Simulation summary

PBEsol gives ordered CaSe0.75Te0.25 [I4/mmm, tetragonal] (remark: doubtful) an electron effective mass m* of 0.36 m_0. SG4 predicts that ordered Cs0.5Rb0.5LiS [P4mm, tetragonal] has a Debye temperature from elastic constants of 238.1 K. LDA gives VRu3 [Pmm2] a density of states within about 0.2 eV of the Fermi energy of 1.008 states/eV per atom and a mean Fermi velocity ⟨v_F⟩ of 3.250 10⁵ m/s. HSE12s predicts that AlSnSe3 [P-31m] (on the lattice of InSnSe3) has a computed minimum direct energy gap of 1.316 eV.